DFT results

Q: What does RPBE give for Si substituting for Al at the Σ5 (310)[001] symmetric tilt grain boundary in RuAl with the CsCl structure (one impurity atom per 0.84 nm²) (remark: not checked against measurements)?
A: The lowest segregation energy, referenced to a substitutional site in bulk RuAl (negative values favour segregation) is -0.28 eV.